Simulation summary

[r²SCAN] Cu2ZnSnO4 (space group C2/m): theoretical band-gap energy = 0.74 eV